r²SCAN+D3(BJ) run on alpha-cristobalite SiO2 finished: ΔE relative to P6322 = -13.14 meV/atom